Computed values

CaZnTe₂ in P-31m by DFT-r2SCAN (remark: doubtful: the cell and its end members may not have kept one structure) => energy of mixing from CaTe and ZnTe in the P63/mmc structure 87.20 meV/atom